Computed values

indium bismuthide (space group P4/nmm, No. 129), (100) face, 9.8 Å thick film
functional: WC
work function: 4.05 eV

SrGa4 (space group I4/mmm), Cd substituting for Ga (4-fold site), 12.5% Cd
functional: optB88-vdW
density of states within about 0.4 eV of the Fermi level: 0.266 states/eV per atom

HfZrAl (space group Ima2), W substituting for Zr, 12.5% W
functional: LDA
lattice constant a: 5.223 Å
lattice constant b: 6.607 Å
lattice constant c: 6.605 Å
mean distance from the doped site to its 15 nearest neighbours: 3.146 Å
change in volume per atom: -2.037 %

AgCuAl$_{2}$ (space group R3m, No. 160)
functional: PBE
lattice constant a: 2.886 Å
lattice constant c: 25.94 Å
density: 6.001 g/cm³
mean distance to the nearest neighbour: 2.661 Å
shortest distance between two atoms: 2.548 Å